Calculations on Au2C3In2 (No. 160) with WC (remark: doubtful: it includes the strain energy of another functional's geometry) yield a formation energy of 1.35 eV per atom. Calculations on ScInS2 (P63/mmc) with r2SCAN+rVV10+SOC yield a formation energy of -1.58 eV per atom. Calculations on C3Sn7 (No. 8) with PET-OMAD-S (machine-learned potential) yield a formation energy of 0.59 eV per atom. With rVV10, we obtain for BrCN (No. 59) a formation energy of 0.30 eV per atom. In experiments on it, the formation enthalpy is 33.58 kcal/mol (298 K). Calculations on C4H12F4O2S2Sn2 (No. 2) with r2SCAN+D3(BJ) yield a formation energy of -0.82 eV per atom. With HSE06, we obtain for Ti2SiN (R-3m) a formation energy of -1.16 eV per atom. With LDA, we obtain for Al5Ni2Ru3 (No. 10) (remark: doubtful: it includes the strain energy of another functional's geometry) a formation energy of -0.70 eV per atom. Calculations on LaAlH6 (R-3m) with BLYP yield a formation energy of -0.28 eV per atom. With rev-vdW-DF2, we obtain for Hf8W (No. 139) (remark: doubtful: it includes the strain energy of another functional's geometry) a formation energy of 0.13 eV per atom. Calculations on SnGe5Te6 (P2/m) with r2SCAN yield a formation energy of -0.03 eV per atom. With r2SCAN, we obtain for Ta5Nb5Mn2 (Pmm2) (Pmm2 order with 34% unlike pairs) a formation energy of 0.05 eV per atom. Calculations on Ti3TaMn4 (Fmmm) with r2SCAN yield a formation energy of -0.09 eV per atom. With rSCAN, we obtain for bismuth ferrite (No. 167) (remark: doubtful: it includes the strain energy of another functional's geometry) a formation energy of -1.41 eV per atom. Calculations on Ba2Cu2HfS5 (No. 12) with HSE06 yield a formation energy of -1.62 eV per atom. With r2SCAN, we obtain for S2SnSr (No. 166) a formation energy of -1.40 eV per atom. With r2SCAN, we obtain for infinite-layer SrCuO2 (P4/mmm) a formation energy of -1.96 eV per atom. With PET-OMat-S (machine-learned potential), we obtain for Co5RuAl6 (Cmmm) a formation energy of -0.62 eV per atom. Calculations on LaPtAlO6 (P312) with RPA@r2SCAN yield a formation energy of -2.00 eV per atom. With r2SCAN, we obtain for Ge2HfRu2 (No. 139) a formation energy of -0.41 eV per atom. With PBEsol, we obtain for Al3AsGaP3 (No. 156) a formation energy of -0.48 eV per atom. With r2SCAN+D3(BJ), we obtain for C10H10F4N2Zn (No. 14) a formation energy of -0.56 eV per atom. Calculations on AsCZr6 (No. 148) with SevenNet-0 (machine-learned potential) yield a formation energy of -0.41 eV per atom. With r2SCAN, we obtain for Br6ScTi (No. 148) a formation energy of -1.74 eV per atom. With PBEsol, we obtain for BaRh2Sb2 (No. 139) a formation energy of -0.68 eV per atom.